First-principles data

Within DFT (PBEsol), Li1 Te2 Y1 (space group R-3m) is found to have a bulk modulus of 36 GPa.
Within PET-MAD-S 1.6 (machine-learned potential), Br1 P1 Sr2 (space group R-3m) is found to have a bulk modulus of 33 GPa.